First-principles data

[harmonic transition-state theory on RPBE//rev-vdW-DF2] the reaction N2O* → NO* + N* on Ru(0001) precovered with 1.3 cod per nm², 1.59 nm² cell, cod: 1,5-cyclooctadiene: log10 of the forward rate constant in s⁻¹ at 200 °C = 11.8, log10 of the forward rate constant in s⁻¹ at 300 °C = 12.0, log10 of the forward rate constant in s⁻¹ at 400 °C = 12.2, base-10 logarithm of the per-site reverse rate constant in s⁻¹ at 300 °C and unit coverages = -7.9, base-10 logarithm of the reaction probability per incident gas molecule at 300 °C, if not blocked by the layer = -3.1
[harmonic transition-state theory on r²SCAN+rVV10//rev-vdW-DF2] reaction Rh(EtCp)(cod)* + O* → Rh(cod)* + cyclo[C(CH2CH3)CH(O)CHCHCH]* on Rh(100), cod: 1,5-cyclooctadiene (remark: the same calculation in rev-vdW-DF2 missed its lab check on barriers; an adsorbed state has a lower form, perhaps behind a barrier; only an estimate, as no saddle converged): lg(k_f/s⁻¹) at 200 °C, site-normalised, unit coverages = 5.2, lg(k_f/s⁻¹) at 300 °C, site-normalised, unit coverages = 6.6, lg(k_f/s⁻¹) at 400 °C, site-normalised, unit coverages = 7.5
[harmonic transition-state theory on RPBE//rev-vdW-DF2] elementary step AlF* → Al* + F* on the Al-terminated (101̄1) surface of Ni₂Al₃: log10 of the forward rate constant in s⁻¹ at 200 °C = 3.7, log10 of the forward rate constant in s⁻¹ at 300 °C = 5.3, log10 of the forward rate constant in s⁻¹ at 400 °C = 6.3, base-10 logarithm of the per-site reverse rate constant in s⁻¹ at 300 °C and unit coverages = 5.3, log10 of the reaction probability per gas-surface collision at 300 °C = 0.0
[harmonic transition-state theory on optB88-vdW//rev-vdW-DF2] reaction Sc(N(CH3)2)3* → Sc(N(CH3)2)2* + N(CH3)2* on Al/Sc-terminated Al3Sc(111) precovered with 6.9 CH3 per nm², 2.03 nm² cell (remark: the same calculation in rev-vdW-DF2 missed its lab check on clean surfaces' barriers; getting through the layer probably has a higher barrier; may be too fast, as any rise to the separated fragments isn't counted): log10 of the forward rate constant in s⁻¹ at 200 °C = -0.1, log10 of the forward rate constant in s⁻¹ at 300 °C = 1.7, log10 of the forward rate constant in s⁻¹ at 400 °C = 2.9, base-10 logarithm of the reaction probability per incident gas molecule at 300 °C, if not blocked by the layer = -3.4
[harmonic transition-state theory on RPBE//rev-vdW-DF2] surface reaction CH₃OH_ads → CH₃O_ads + H_ads on Ir(111) with 7.8 × 10¹⁴ cm⁻² of preadsorbed CO, 1.03 nm² cell (remark: the layer rearranges into a higher form than its reference, and a lower one may exist; the reactant is unbound in this method, so this means little): log10 of the forward rate constant in s⁻¹ at 200 °C = 5.1, log10 of the forward rate constant in s⁻¹ at 300 °C = 6.4, log10 of the forward rate constant in s⁻¹ at 400 °C = 7.4
[harmonic transition-state theory on r²SCAN+rVV10//rev-vdW-DF2] CH₃CNCH₃* dissociation to CH₃N* + CH₃C* on NiAl(100)-Al (remark: the same calculation in rev-vdW-DF2 missed its lab check on barriers): log10 of the forward rate constant in s⁻¹ at 200 °C = 4.2, log10 of the forward rate constant in s⁻¹ at 300 °C = 5.9, log10 of the forward rate constant in s⁻¹ at 400 °C = 7.2, base-10 logarithm of the per-site reverse rate constant in s⁻¹ at 300 °C and unit coverages = 5.0
[harmonic transition-state theory on optB88-vdW//rev-vdW-DF2] Si₂H₆* → 2 SiH₃* on Si-terminated Mo₃Si(110) with 3.7 PF₃/nm² preadsorbed, 1.35 nm² cell (remark: the same calculation in rev-vdW-DF2 missed its lab check on clean surfaces' barriers; the layer rearranges into a higher form than its reference, and a lower one may exist; the saddle is mainly another motion than the bond's breaking): log10 of the forward rate constant in s⁻¹ at 200 °C = 10.7, log10 of the forward rate constant in s⁻¹ at 300 °C = 11.0, log10 of the forward rate constant in s⁻¹ at 400 °C = 11.2, base-10 logarithm of the per-site reverse rate constant in s⁻¹ at 300 °C and unit coverages = 7.6, base-10 logarithm of the reaction probability per incident gas molecule at 300 °C, if not blocked by the layer = -0.1
[harmonic transition-state theory on optB88-vdW//rev-vdW-DF2] the reaction AlH3(N(CH3)3)* → AlH3* + N(CH3)3* on Al/Cu-terminated η2-CuAl(001) (axes b < c < a) (remark: the same calculation in rev-vdW-DF2 missed its lab check on barriers; the saddle has no imaginary mode on a rigid slab): log10 of the forward rate constant in s⁻¹ at 200 °C = -0.1, log10 of the forward rate constant in s⁻¹ at 300 °C = 2.3, log10 of the forward rate constant in s⁻¹ at 400 °C = 4.0, base-10 logarithm of the per-site reverse rate constant in s⁻¹ at 300 °C and unit coverages = 2.4, log10 of the reaction probability per gas-surface collision at 300 °C = 0.0